Computed values

Calculations on Rb<sub>2</sub>VCl<sub>3</sub>F (Immm, orthorhombic) (+2.4% uniaxial strain along [001]) with DFT (PBEsol) (remark: not the ground state) yield a largest atomic spin magnetic moment of 2.314 μ_B, an energy relative to the unstrained structure of 1.773 meV per atom and a σ<sub>uniaxial</sub> (tensile > 0) of 0.895 GPa.